First-principles data

Calculations on the point defect H_O (4-fold site) in hexagonal lanthanum sesquioxide (1 out of 27) with r2SCAN+D3(BJ)-ATM (remark: doubtful) yield a total magnetization of the cell of 0.248 μB and a largest local magnetic moment (spin contribution) of 0.008 μB.